Relaxed structures from a DFT study of Ru substituting for Rh at the coincidence interface of RhAl(110) with O-terminated α-quartz SiO2(0001)

They can include metastable forms and reference structures, such as a clean host or a free molecule. Learned potentials proposed many of the starting structures, and made any amorphous part.

A periodic cell (Al61O72Rh60RuSi30), relaxed in r2SCAN with the first 38 atoms held:
224
Lattice="0 8.4245 0 -14.8926 0 0 0.5693 0.2004 23.4122" pbc="T T T"
Al -10.177 3.389 0.026
Al -4.3 7.672 0.021
Rh -2.67 1.131 0.125
Al -13.15 7.569 0.123
Rh -14.691 1.071 0.217
Rh -8.863 1.084 0.192
Rh -11.723 1.167 0.22
Rh -5.828 1.233 0.186
Rh -11.788 5.259 0.218
Rh -14.634 5.407 0.199
Rh -8.808 5.444 0.193
Rh -5.75 5.397 0.224
Rh -2.781 5.425 0.198
Si -7.641 7.001 20.704
Si -2.621 7.114 20.727
Si -10.2 2.523 20.787
Si -0.187 2.791 20.788
Si -5.125 2.963 20.756
Si -12.622 6.789 20.821
O -1.437 8.027 21.31
O -3.936 3.695 21.536
O -11.61 2.44 21.59
O -14.025 6.661 21.62
O -8.972 6.839 21.62
O -6.437 7.47 21.654
O -1.427 2.673 21.831
O -6.325 2.757 21.832
O -9.073 2.814 21.922
O -14.063 3.468 21.922
O -3.625 6.866 21.979
O -11.574 7.216 22.04
Al -0.347 7.653 22.608
Al -12.498 3.417 22.828
Al -9.851 7.687 22.899
Al -3.614 3.521 23.243
Al -6.742 3.625 23.315
Al -0.682 3.595 23.274
Al -6.664 7.776 23.361
Al -1.289 1.241 2.148
Al -7.277 1.261 2.14
Al -4.256 1.269 2.086
Rh -2.77 3.34 2.112
Rh -14.692 3.365 2.131
Al -7.253 5.485 2.131
Al -1.296 5.472 2.119
Al -13.204 1.261 2.172
Al -10.225 1.251 2.179
Rh -11.707 3.347 2.186
Rh -8.718 3.376 2.16
Rh -5.758 3.372 2.155
Al -13.2 5.451 2.196
Al -10.231 5.479 2.17
Al -4.263 5.47 2.155
Rh -14.704 7.543 2.191
Rh -11.683 7.568 2.186
Rh -8.73 7.582 2.187
Rh -5.756 7.597 2.16
Rh -2.79 7.597 2.166
Al -13.201 3.363 4.221
Al -10.225 3.372 4.228
Al -7.232 3.377 4.23
Al -4.269 3.366 4.199
Al -1.284 3.365 4.186
Rh -2.777 5.465 4.243
Al -13.199 7.575 4.214
Al -7.254 7.59 4.224
Al -4.259 7.59 4.213
Al -1.301 7.574 4.226
Rh -14.69 1.256 4.257
Rh -11.707 1.265 4.289
Rh -8.729 1.287 4.287
Rh -5.755 1.271 4.252
Rh -2.785 1.277 4.256
Rh -14.697 5.471 4.275
Rh -11.706 5.48 4.285
Rh -8.727 5.48 4.278
Rh -5.757 5.491 4.26
Al -10.203 7.583 4.255
Rh -14.688 3.371 6.313
Rh -11.708 3.382 6.341
Rh -8.736 3.389 6.344
Rh -5.757 3.394 6.327
Rh -2.779 3.372 6.301
Rh -14.681 7.581 6.323
Rh -11.714 7.589 6.343
Rh -5.766 7.585 6.324
Rh -2.782 7.581 6.313
Al -13.195 1.263 6.379
Al -10.213 1.274 6.402
Al -7.224 1.272 6.412
Al -4.293 1.268 6.388
Al -1.29 1.258 6.353
Al -13.199 5.48 6.387
Al -10.214 5.483 6.394
Al -7.239 5.491 6.395
Al -4.268 5.481 6.369
Al -1.299 5.477 6.373
Rh -8.725 7.598 6.352
Rh -14.673 1.249 8.425
Rh -2.755 1.235 8.392
Rh -11.709 1.283 8.441
Al -13.211 3.375 8.429
Al -7.249 3.366 8.438
Al -4.285 3.362 8.433
Al -1.289 3.351 8.379
Rh -8.719 5.509 8.446
Rh -2.794 5.479 8.4
Rh 0.205 5.486 8.427
Al -10.238 7.593 8.441
Al -4.336 7.594 8.437
Al -1.24 7.589 8.43
Rh -8.743 1.27 8.463
Ru -5.751 1.275 8.48
Al -10.217 3.384 8.48
Rh -11.709 5.471 8.456
Rh -5.756 5.496 8.47
Al -13.211 7.582 8.475
Al -7.207 7.623 8.524
Rh 0.124 3.405 10.343
Rh -11.769 3.284 10.402
Rh -5.754 3.341 10.438
Rh -8.716 3.351 10.397
Rh -2.798 3.423 10.363
Rh -11.742 7.549 10.393
Rh -8.787 7.533 10.402
Rh -2.747 7.484 10.352
Rh 0.18 7.446 10.499
Rh -5.697 7.58 10.569
Al -13.298 1.235 10.712
Al -4.125 1.23 10.667
Al -10.253 1.318 10.687
Rh -1.354 1.254 10.674
Al -7.262 5.572 10.661
Al -13.205 5.45 10.764
Al -1.327 5.399 10.818
Al -10.187 5.463 10.767
Al -7.173 1.26 10.871
Al -4.247 5.509 10.874
O -9.837 0.314 12.113
O -12.637 4.487 12.18
O -7.067 4.647 12.185
O -13.385 1.488 12.439
O -4.102 1.408 12.526
O -10.37 5.665 12.508
O -7.568 1.446 12.599
Al -4.006 3.239 12.645
Al -1.77 7.458 12.56
O -4.57 5.084 12.688
O -1.437 5.64 12.694
O -5.466 7.583 12.813
O -0.195 7.992 13.005
Si -8.746 0.594 13.303
Si -11.482 4.816 13.3
Si -6.047 4.82 13.41
Si -4.507 0.174 13.521
O -2.552 3.355 13.55
Si -13.955 0.559 13.604
O -10.757 3.502 13.914
Si -1.638 4.59 13.939
O -8.147 7.645 13.916
O -5.447 3.333 13.988
O -2.991 7.819 13.981
O -12.745 8.108 14.24
O -9.519 1.305 14.539
O -0.237 4.012 14.49
O -12.217 5.546 14.541
O -6.774 5.518 14.661
O 0.241 1.4 14.798
O -4.925 0.938 14.894
Si -10.281 2.584 15.146
O -2.331 5.5 15.094
Si -7.712 6.769 15.181
Si -12.645 6.894 15.297
Si -5.35 2.417 15.384
Si -0.175 2.761 15.527
Si -2.785 6.986 15.465
O -11.593 2.198 16.014
O -6.797 2.409 16.034
O -9.061 6.34 15.974
O -14.088 6.727 16.014
O -4.218 6.964 16.14
O -1.624 2.565 16.208
O -9.252 3.304 16.18
O -4.227 3.065 16.338
O -6.785 7.548 16.255
O -11.547 7.203 16.432
O -1.641 7.676 16.355
O -13.997 3.128 16.663
Si -7.913 3.018 17.035
Si -10.088 6.969 17.065
Si -0.263 7.219 17.112
Si -5.449 7.346 17.131
Si -12.516 2.804 17.188
Si -2.845 2.925 17.189
O -7.397 4.411 17.645
O -9.598 8.414 17.586
O -11.933 4.185 17.777
O -5.145 0.321 17.872
O 0.273 8.494 17.945
O -2.543 4.305 17.973
O -0.535 5.99 18.116
O -5.561 6.147 18.194
O -2.981 1.737 18.267
O -8.111 1.986 18.255
O -12.597 1.723 18.382
O -10.187 6.007 18.367
Si -8.857 0.684 18.836
Si -6.461 4.971 18.837
Si -4.044 0.755 18.981
Si -11.106 4.843 18.992
Si -1.425 4.939 18.957
Si -13.617 0.682 19.056
O -5.541 3.788 19.42
O -0.46 3.773 19.543
O -3.299 7.839 19.456
O -7.824 8.072 19.497
O -10.195 3.738 19.716
O -12.717 7.944 19.714
O -9.9 1.146 19.992
O -7.356 5.556 20.035
O -12.137 5.433 20.107
O 0.43 1.425 20.217
O -4.716 1.479 20.239
O -2.106 5.675 20.204

A periodic cell (Al61O72Rh60RuSi30), relaxed in r2SCAN with the first 38 atoms held:
224
Lattice="0 8.4245 0 -14.8926 0 0 0.5693 0.2004 23.4122" pbc="T T T"
Al -10.177 3.389 0.026
Al -4.3 7.672 0.021
Rh -2.67 1.131 0.125
Al -13.15 7.569 0.123
Rh -14.691 1.071 0.217
Rh -8.863 1.084 0.192
Rh -11.723 1.167 0.22
Rh -5.828 1.233 0.186
Rh -11.788 5.259 0.218
Rh -14.634 5.407 0.199
Rh -8.808 5.444 0.193
Rh -5.75 5.397 0.224
Rh -2.781 5.425 0.198
Si -7.641 7.001 20.704
Si -2.621 7.114 20.727
Si -10.2 2.523 20.787
Si -0.187 2.791 20.788
Si -5.125 2.963 20.756
Si -12.622 6.789 20.821
O -1.437 8.027 21.31
O -3.936 3.695 21.536
O -11.61 2.44 21.59
O -14.025 6.661 21.62
O -8.972 6.839 21.62
O -6.437 7.47 21.654
O -1.427 2.673 21.831
O -6.325 2.757 21.832
O -9.073 2.814 21.922
O -14.063 3.468 21.922
O -3.625 6.866 21.979
O -11.574 7.216 22.04
Al -0.347 7.653 22.608
Al -12.498 3.417 22.828
Al -9.851 7.687 22.899
Al -3.614 3.521 23.243
Al -6.742 3.625 23.315
Al -0.682 3.595 23.274
Al -6.664 7.776 23.361
Al -1.284 1.238 2.148
Al -7.279 1.259 2.14
Al -4.255 1.268 2.084
Rh -2.768 3.338 2.112
Rh -14.69 3.362 2.13
Al -7.254 5.482 2.131
Al -1.295 5.469 2.118
Al -10.227 1.248 2.179
Al -13.203 1.258 2.175
Rh -11.708 3.344 2.184
Rh -8.719 3.373 2.161
Rh -5.758 3.37 2.157
Al -13.198 5.448 2.196
Al -10.232 5.476 2.17
Al -4.262 5.467 2.155
Rh -14.703 7.54 2.192
Rh -11.682 7.565 2.183
Rh -8.73 7.58 2.187
Rh -5.756 7.596 2.162
Rh -2.788 7.595 2.165
Al -13.199 3.358 4.223
Al -10.227 3.368 4.229
Al -7.234 3.373 4.229
Al -4.267 3.363 4.197
Al -1.279 3.36 4.186
Rh -2.776 5.461 4.244
Al -13.196 7.57 4.215
Al -7.256 7.586 4.223
Al -4.257 7.586 4.21
Al -1.296 7.569 4.226
Rh -14.685 1.252 4.262
Rh -11.707 1.259 4.288
Rh -8.734 1.282 4.287
Rh -5.755 1.268 4.256
Rh -2.78 1.273 4.25
Rh -14.695 5.466 4.274
Rh -11.705 5.474 4.279
Rh -8.725 5.475 4.278
Rh -5.757 5.488 4.267
Al -10.205 7.578 4.255
Rh -14.69 3.364 6.314
Rh -11.706 3.382 6.334
Rh -8.729 3.384 6.345
Rh -5.755 3.38 6.338
Rh -2.781 3.366 6.3
Rh -14.682 7.574 6.323
Rh -11.713 7.571 6.334
Rh -5.763 7.588 6.332
Rh -2.783 7.575 6.31
Al -13.18 1.256 6.4
Al -10.226 1.267 6.422
Al -7.238 1.268 6.391
Al -4.277 1.263 6.364
Al -1.286 1.252 6.353
Al -13.195 5.472 6.388
Al -10.219 5.476 6.394
Al -7.244 5.486 6.396
Al -4.264 5.475 6.367
Al -1.291 5.471 6.372
Rh -8.72 7.593 6.353
Rh -2.772 1.227 8.385
Rh 0.201 1.243 8.431
Al -1.285 3.344 8.38
Al -13.195 3.353 8.436
Al -7.257 3.377 8.437
Al -4.27 3.364 8.426
Rh -14.681 5.477 8.428
Rh -8.729 5.502 8.447
Rh -2.787 5.473 8.395
Al -10.248 7.6 8.446
Al -4.321 7.576 8.431
Al -1.235 7.581 8.429
Ru -11.707 1.272 8.463
Rh -8.704 1.264 8.463
Rh -5.748 1.258 8.456
Al -10.23 3.358 8.486
Rh -11.708 5.462 8.459
Rh -5.755 5.493 8.47
Al -13.197 7.584 8.481
Al -7.222 7.601 8.519
Rh 0.123 3.395 10.347
Rh -2.748 7.475 10.347
Rh -11.766 3.312 10.431
Rh -8.709 3.346 10.398
Rh -5.742 3.304 10.407
Rh -2.8 3.424 10.363
Rh -11.737 7.512 10.418
Rh -8.783 7.527 10.406
Rh 0.178 7.441 10.501
Rh -5.698 7.595 10.548
Al -13.273 1.222 10.678
Al -4.095 1.223 10.688
Al -10.261 1.315 10.664
Rh -1.364 1.251 10.678
Al -7.258 5.563 10.656
Al -13.223 5.439 10.77
Al -10.179 5.446 10.772
Al -1.326 5.393 10.826
Al -7.185 1.258 10.891
Al -4.256 5.506 10.869
O -9.833 0.326 12.102
O -12.651 4.501 12.2
O -7.088 4.654 12.189
O -13.382 1.484 12.406
O -4.093 1.419 12.539
O -10.388 5.694 12.507
O -7.568 1.455 12.616
Al -4.002 3.251 12.648
Al -1.776 7.465 12.558
O -4.587 5.087 12.68
O -1.44 5.649 12.701
O -5.469 7.604 12.796
O -0.2 8.005 12.993
Si -8.755 0.602 13.305
Si -11.488 4.835 13.307
Si -6.061 4.819 13.408
Si -4.511 0.182 13.523
Si -13.954 0.57 13.585
O -2.555 3.369 13.562
O -10.749 3.526 13.917
Si -1.639 4.603 13.948
O -8.157 7.653 13.918
O -5.452 3.337 13.987
O -2.997 7.824 13.983
O -12.748 8.118 14.23
O -9.536 1.313 14.536
O -0.238 4.028 14.5
O -12.217 5.56 14.555
O -6.78 5.525 14.66
O 0.246 1.419 14.775
O -4.936 0.939 14.897
Si -10.288 2.596 15.145
O -2.334 5.511 15.103
Si -7.721 6.773 15.181
Si -12.65 6.913 15.297
Si -5.357 2.421 15.383
Si -0.179 2.766 15.523
Si -2.792 6.996 15.469
O -11.605 2.211 16.004
O -6.803 2.415 16.032
O -9.073 6.343 15.972
O -14.096 6.746 16.009
O -4.227 6.97 16.14
O -1.63 2.558 16.2
O -9.259 3.304 16.188
O -4.231 3.066 16.337
O -6.795 7.549 16.259
O -11.554 7.225 16.434
O -1.649 7.688 16.361
O -14.009 3.121 16.671
Si -7.918 3.02 17.038
Si -10.096 6.976 17.064
Si -0.27 7.225 17.113
Si -5.457 7.348 17.132
Si -12.524 2.806 17.188
Si -2.846 2.921 17.185
O -7.401 4.413 17.647
O -9.598 8.416 17.587
O -11.943 4.186 17.78
O -5.152 0.322 17.875
O -2.541 4.3 17.971
O 0.266 8.496 17.952
O -0.538 5.989 18.109
O -5.563 6.147 18.194
O -2.983 1.733 18.262
O -8.108 1.987 18.258
O -12.594 1.718 18.378
O -10.197 6.009 18.364
Si -8.856 0.684 18.837
Si -6.462 4.971 18.838
Si -4.046 0.754 18.981
Si -11.11 4.842 18.992
Si -1.425 4.938 18.954
Si -13.617 0.682 19.056
O -5.542 3.788 19.42
O -0.459 3.774 19.543
O -3.301 7.838 19.456
O -7.823 8.071 19.496
O -10.197 3.737 19.714
O -12.717 7.943 19.712
O -9.899 1.146 19.994
O -7.356 5.555 20.036
O -12.138 5.432 20.11
O 0.434 1.426 20.219
O -4.715 1.479 20.24
O -2.106 5.676 20.201

A periodic cell (Al61O72Rh60RuSi30), relaxed in r2SCAN with the first 38 atoms held:
224
Lattice="0 8.4245 0 -14.8926 0 0 0.5693 0.2004 23.4122" pbc="T T T"
Al -10.177 3.389 0.026
Al -4.3 7.672 0.021
Rh -2.67 1.131 0.125
Al -13.15 7.569 0.123
Rh -14.691 1.071 0.217
Rh -8.863 1.084 0.192
Rh -11.723 1.167 0.22
Rh -5.828 1.233 0.186
Rh -11.788 5.259 0.218
Rh -14.634 5.407 0.199
Rh -8.808 5.444 0.193
Rh -5.75 5.397 0.224
Rh -2.781 5.425 0.198
Si -7.641 7.001 20.704
Si -2.621 7.114 20.727
Si -10.2 2.523 20.787
Si -0.187 2.791 20.788
Si -5.125 2.963 20.756
Si -12.622 6.789 20.821
O -1.437 8.027 21.31
O -3.936 3.695 21.536
O -11.61 2.44 21.59
O -14.025 6.661 21.62
O -8.972 6.839 21.62
O -6.437 7.47 21.654
O -1.427 2.673 21.831
O -6.325 2.757 21.832
O -9.073 2.814 21.922
O -14.063 3.468 21.922
O -3.625 6.866 21.979
O -11.574 7.216 22.04
Al -0.347 7.653 22.608
Al -12.498 3.417 22.828
Al -9.851 7.687 22.899
Al -3.614 3.521 23.243
Al -6.742 3.625 23.315
Al -0.682 3.595 23.274
Al -6.664 7.776 23.361
Al -1.287 1.24 2.146
Al -7.277 1.261 2.137
Al -4.254 1.269 2.085
Rh -2.769 3.34 2.112
Rh -14.691 3.365 2.13
Al -7.253 5.485 2.131
Al -1.296 5.471 2.119
Al -13.204 1.26 2.173
Al -10.227 1.25 2.177
Rh -11.708 3.347 2.186
Rh -8.718 3.376 2.16
Rh -5.757 3.372 2.157
Al -13.199 5.45 2.196
Al -10.232 5.479 2.169
Al -4.262 5.469 2.155
Rh -14.704 7.541 2.19
Rh -11.683 7.567 2.185
Rh -8.731 7.582 2.187
Rh -5.756 7.598 2.162
Rh -2.789 7.596 2.165
Al -13.202 3.361 4.222
Al -10.226 3.372 4.227
Al -7.233 3.377 4.228
Al -4.266 3.364 4.198
Al -1.281 3.363 4.187
Rh -2.777 5.463 4.244
Al -13.199 7.574 4.215
Al -7.254 7.588 4.222
Al -4.257 7.589 4.211
Al -1.298 7.572 4.227
Rh -14.689 1.254 4.254
Rh -11.708 1.263 4.29
Rh -8.731 1.286 4.282
Rh -5.756 1.27 4.255
Rh -2.778 1.275 4.254
Rh -14.695 5.469 4.273
Rh -11.706 5.479 4.284
Rh -8.726 5.479 4.279
Rh -5.757 5.491 4.267
Al -10.204 7.582 4.254
Rh -14.688 3.371 6.309
Rh -11.703 3.382 6.339
Rh -8.732 3.388 6.344
Rh -5.758 3.383 6.339
Rh -2.784 3.369 6.3
Rh -14.68 7.575 6.319
Rh -11.709 7.586 6.341
Rh -5.766 7.592 6.333
Rh -2.786 7.579 6.31
Al -13.201 1.261 6.388
Al -10.213 1.273 6.4
Al -7.239 1.272 6.391
Al -4.28 1.266 6.363
Al -1.272 1.256 6.37
Al -13.2 5.477 6.387
Al -10.217 5.482 6.393
Al -7.242 5.49 6.394
Al -4.265 5.478 6.368
Al -1.292 5.474 6.371
Rh -8.722 7.597 6.352
Rh -2.787 1.231 8.377
Rh -11.693 1.281 8.436
Al -1.282 3.34 8.381
Al -13.215 3.361 8.426
Al -7.258 3.379 8.439
Al -4.272 3.369 8.429
Rh -14.685 5.48 8.43
Rh -8.725 5.507 8.447
Rh -2.785 5.478 8.394
Al -10.239 7.593 8.441
Al -4.322 7.578 8.435
Al -1.234 7.592 8.428
Ru -14.683 1.252 8.461
Rh -8.724 1.269 8.458
Rh -5.757 1.262 8.458
Al -10.219 3.381 8.481
Rh -11.712 5.47 8.456
Rh -5.756 5.496 8.471
Al -13.217 7.591 8.474
Al -7.221 7.608 8.52
Rh -11.77 3.28 10.403
Rh -8.716 3.343 10.396
Rh -5.746 3.304 10.412
Rh -2.804 3.431 10.364
Rh 0.129 3.409 10.355
Rh -11.738 7.547 10.393
Rh -8.784 7.537 10.403
Rh -2.748 7.48 10.35
Rh 0.181 7.441 10.502
Rh -1.343 1.258 10.649
Rh -5.701 7.598 10.55
Al -13.303 1.229 10.719
Al -4.09 1.224 10.687
Al -10.255 1.316 10.691
Al -7.262 5.568 10.66
Al -1.333 5.402 10.814
Al -13.194 5.453 10.757
Al -10.188 5.462 10.766
Al -7.187 1.262 10.906
Al -4.261 5.512 10.873
O -9.838 0.313 12.118
O -12.638 4.483 12.176
O -7.088 4.647 12.186
O -13.39 1.475 12.445
O -4.086 1.413 12.538
O -10.373 5.662 12.507
O -7.575 1.449 12.631
Al -4.006 3.245 12.647
Al -1.768 7.461 12.561
O -4.589 5.085 12.681
O -1.44 5.639 12.69
O -5.472 7.603 12.796
O -0.205 7.985 13.048
Si -8.757 0.59 13.319
Si -11.485 4.811 13.299
Si -6.062 4.811 13.407
Si -4.507 0.176 13.523
Si -13.956 0.554 13.619
O -2.556 3.364 13.555
O -10.756 3.499 13.912
Si -1.635 4.595 13.94
O -8.157 7.638 13.923
O -5.452 3.329 13.984
O -2.998 7.814 13.982
O -12.74 8.104 14.248
O -0.235 4.012 14.487
O -12.22 5.54 14.54
O -9.538 1.294 14.553
O -6.778 5.513 14.661
O 0.261 1.406 14.817
O -4.933 0.935 14.897
O -2.323 5.505 15.098
Si -10.291 2.583 15.15
Si -7.715 6.762 15.186
Si -12.646 6.887 15.3
Si -5.355 2.416 15.383
Si -0.174 2.767 15.532
Si -2.784 6.988 15.467
O -11.607 2.208 16.014
O -6.802 2.411 16.032
O -9.062 6.333 15.983
O -14.089 6.723 16.016
O -4.217 6.961 16.145
O -1.628 2.568 16.204
O -9.258 3.301 16.183
O -4.231 3.064 16.336
O -6.785 7.543 16.256
O -11.548 7.191 16.437
O -1.641 7.682 16.356
O -14.007 3.144 16.677
Si -7.918 3.017 17.035
Si -10.09 6.966 17.07
Si -0.265 7.219 17.112
Si -5.449 7.344 17.132
Si -12.525 2.813 17.194
Si -2.847 2.924 17.186
O -7.401 4.41 17.647
O -9.602 8.413 17.587
O -11.933 4.19 17.781
O -5.149 0.319 17.874
O 0.273 8.493 17.947
O -2.546 4.303 17.975
O -0.541 5.991 18.116
O -5.562 6.144 18.196
O -2.983 1.735 18.262
O -8.112 1.984 18.256
O -12.601 1.727 18.385
O -10.185 6.009 18.377
Si -8.859 0.682 18.836
Si -6.463 4.969 18.838
Si -4.045 0.754 18.981
Si -11.105 4.844 18.996
Si -1.427 4.938 18.957
Si -13.618 0.682 19.057
O -5.543 3.787 19.42
O -0.461 3.773 19.543
O -3.3 7.838 19.456
O -7.825 8.071 19.496
O -10.194 3.738 19.717
O -12.716 7.944 19.714
O -9.901 1.146 19.993
O -7.356 5.555 20.036
O -12.137 5.431 20.112
O 0.43 1.424 20.22
O -4.715 1.479 20.239
O -2.108 5.674 20.205

A periodic cell (Al61O72Rh60RuSi30), relaxed in r2SCAN with the first 38 atoms held:
224
Lattice="0 8.4245 0 -14.8926 0 0 0.5693 0.2004 23.4122" pbc="T T T"
Al -10.177 3.389 0.026
Al -4.3 7.672 0.021
Rh -2.67 1.131 0.125
Al -13.15 7.569 0.123
Rh -14.691 1.071 0.217
Rh -8.863 1.084 0.192
Rh -11.723 1.167 0.22
Rh -5.828 1.233 0.186
Rh -11.788 5.259 0.218
Rh -14.634 5.407 0.199
Rh -8.808 5.444 0.193
Rh -5.75 5.397 0.224
Rh -2.781 5.425 0.198
Si -7.641 7.001 20.704
Si -2.621 7.114 20.727
Si -10.2 2.523 20.787
Si -0.187 2.791 20.788
Si -5.125 2.963 20.756
Si -12.622 6.789 20.821
O -1.437 8.027 21.31
O -3.936 3.695 21.536
O -11.61 2.44 21.59
O -14.025 6.661 21.62
O -8.972 6.839 21.62
O -6.437 7.47 21.654
O -1.427 2.673 21.831
O -6.325 2.757 21.832
O -9.073 2.814 21.922
O -14.063 3.468 21.922
O -3.625 6.866 21.979
O -11.574 7.216 22.04
Al -0.347 7.653 22.608
Al -12.498 3.417 22.828
Al -9.851 7.687 22.899
Al -3.614 3.521 23.243
Al -6.742 3.625 23.315
Al -0.682 3.595 23.274
Al -6.664 7.776 23.361
Al -1.286 1.24 2.146
Al -7.277 1.261 2.138
Al -4.254 1.269 2.084
Rh -2.768 3.34 2.113
Rh -14.69 3.365 2.129
Al -7.253 5.484 2.131
Al -1.295 5.47 2.12
Al -10.227 1.25 2.177
Al -13.204 1.26 2.172
Rh -11.707 3.347 2.187
Rh -8.718 3.376 2.16
Rh -5.756 3.372 2.158
Al -13.199 5.45 2.198
Al -10.233 5.478 2.172
Al -4.26 5.468 2.157
Rh -14.703 7.541 2.19
Rh -11.683 7.566 2.186
Rh -8.731 7.581 2.187
Rh -5.755 7.597 2.162
Rh -2.788 7.595 2.165
Al -13.201 3.361 4.223
Al -10.227 3.372 4.228
Al -7.231 3.376 4.228
Al -4.264 3.365 4.199
Al -1.279 3.363 4.187
Al -13.199 7.573 4.217
Al -7.254 7.588 4.221
Al -4.254 7.587 4.212
Al -1.297 7.571 4.229
Rh -14.689 1.253 4.252
Rh -11.706 1.262 4.288
Rh -8.731 1.285 4.282
Rh -5.754 1.27 4.256
Rh -2.78 1.275 4.25
Rh -14.695 5.469 4.275
Rh -11.71 5.478 4.291
Rh -8.726 5.478 4.279
Rh -5.756 5.49 4.267
Rh -2.773 5.463 4.25
Al -10.205 7.58 4.255
Rh -14.687 3.356 6.305
Rh -11.704 3.378 6.343
Rh -8.731 3.387 6.344
Rh -5.756 3.381 6.339
Rh -2.781 3.367 6.303
Rh -14.681 7.588 6.319
Rh -11.709 7.587 6.343
Rh -5.764 7.591 6.332
Rh -2.785 7.579 6.313
Al -13.195 1.259 6.38
Al -10.215 1.271 6.401
Al -7.237 1.271 6.388
Al -4.275 1.265 6.365
Al -1.283 1.255 6.356
Al -13.213 5.477 6.411
Al -10.216 5.481 6.394
Al -7.241 5.489 6.394
Al -4.262 5.477 6.369
Al -1.279 5.474 6.396
Rh -8.721 7.597 6.351
Rh -14.666 1.246 8.435
Rh -2.767 1.23 8.386
Rh -11.706 1.28 8.437
Al -13.221 3.387 8.434
Al -7.256 3.378 8.437
Al -4.267 3.366 8.427
Al -1.269 3.357 8.386
Rh -8.72 5.507 8.448
Rh -2.804 5.476 8.405
Al -10.238 7.594 8.441
Al -4.32 7.578 8.432
Al -1.221 7.577 8.437
Rh -8.723 1.268 8.455
Rh -5.752 1.261 8.456
Al -10.217 3.376 8.48
Rh -11.689 5.469 8.464
Rh -5.76 5.494 8.473
Ru 0.203 5.476 8.46
Al -13.221 7.561 8.482
Al -7.219 7.607 8.517
Rh -2.748 7.479 10.349
Rh -11.765 3.277 10.403
Rh -8.712 3.341 10.395
Rh -5.74 3.303 10.407
Rh -2.797 3.424 10.365
Rh 0.128 3.364 10.379
Rh -8.779 7.54 10.402
Rh -11.736 7.557 10.396
Rh 0.185 7.468 10.532
Rh -5.698 7.598 10.548
Al -13.27 1.224 10.716
Al -4.098 1.224 10.687
Al -10.249 1.314 10.691
Rh -1.373 1.25 10.673
Al -13.214 5.452 10.741
Al -7.259 5.567 10.658
Al -1.302 5.398 10.799
Al -10.184 5.463 10.757
Al -7.184 1.263 10.906
Al -4.252 5.508 10.865
O -9.829 0.317 12.12
O -12.636 4.492 12.161
O -7.089 4.653 12.187
O -13.407 1.512 12.439
O -4.094 1.415 12.538
O -10.372 5.668 12.496
O -7.564 1.452 12.633
Al -4.005 3.247 12.647
Al -1.775 7.451 12.556
O -4.587 5.083 12.675
O -1.427 5.639 12.688
O -5.467 7.599 12.798
O -0.203 8.007 12.992
Si -8.75 0.597 13.32
Si -11.487 4.821 13.287
Si -6.059 4.816 13.405
Si -4.509 0.178 13.524
Si -13.966 0.572 13.601
O -2.552 3.364 13.551
O -10.761 3.51 13.911
Si -1.631 4.595 13.936
O -8.153 7.645 13.927
O -5.449 3.334 13.984
O -2.995 7.817 13.98
O -12.752 8.118 14.23
O -9.534 1.307 14.549
O -0.234 4.011 14.491
O -12.226 5.556 14.522
O -6.774 5.518 14.661
O 0.231 1.399 14.804
O -4.932 0.937 14.898
Si -10.291 2.592 15.146
O -2.323 5.506 15.092
Si -7.714 6.765 15.187
Si -12.649 6.902 15.285
Si -5.358 2.418 15.382
Si -0.184 2.762 15.53
Si -2.785 6.988 15.465
O -11.607 2.209 16.009
O -6.807 2.413 16.026
O -9.063 6.333 15.98
O -14.091 6.733 16.006
O -4.219 6.962 16.14
O -1.636 2.568 16.204
O -9.262 3.309 16.183
O -4.237 3.067 16.34
O -6.786 7.544 16.26
O -11.547 7.205 16.418
O -1.643 7.681 16.356
O -14.011 3.125 16.673
Si -7.921 3.019 17.033
Si -10.094 6.969 17.062
Si -0.264 7.219 17.109
Si -5.448 7.343 17.133
Si -12.527 2.806 17.19
Si -2.853 2.927 17.189
O -7.4 4.41 17.646
O -9.604 8.412 17.587
O -11.944 4.186 17.781
O -5.147 0.318 17.873
O 0.272 8.491 17.947
O -2.547 4.306 17.974
O -0.536 5.986 18.108
O -5.559 6.143 18.195
O -2.985 1.738 18.265
O -8.113 1.983 18.25
O -12.597 1.72 18.381
O -10.198 6.007 18.366
Si -8.859 0.682 18.835
Si -6.462 4.969 18.837
Si -4.046 0.755 18.982
Si -11.112 4.841 18.993
Si -1.425 4.938 18.955
Si -13.618 0.681 19.056
O -5.542 3.786 19.419
O -0.461 3.772 19.542
O -3.299 7.839 19.456
O -7.826 8.071 19.495
O -10.198 3.737 19.714
O -12.717 7.943 19.712
O -9.9 1.146 19.992
O -7.356 5.556 20.035
O -12.139 5.431 20.111
O 0.431 1.425 20.218
O -4.717 1.478 20.24
O -2.104 5.677 20.202
